Calculated properties

## In4GaAs5 (I-4), neutral In vacancy, 40-atom cell, from the pure elements
DFT (PBEsol) results
defect formation enthalpy ΔH_f: 3.26 eV

## trigonal In3PSb2 (P3m1), Sn at the P position (site 2 of 2), substituted fraction x = 1/6
HSE12s results
computed largest E_g near the Fermi energy: 0.277 eV
computed occupied-unoccupied gap: 0.000 eV